DFT results

CaAu (Cmcm), r2SCAN-relaxed structure, a < c < b / r²SCAN with spin–orbit coupling / product ρλ of resistivity and mean free path (constant mean free path, along a): 19.0 ×10⁻¹⁶ Ω m² / product ρλ of resistivity and mean free path (constant mean free path, along b): 16.1 ×10⁻¹⁶ Ω m² / product ρλ of resistivity and mean free path (constant mean free path, along c): 10.4 ×10⁻¹⁶ Ω m² / product ρλ of resistivity and mean free path (constant mean free path, from the conductivity's mean over directions): 14.2 ×10⁻¹⁶ Ω m²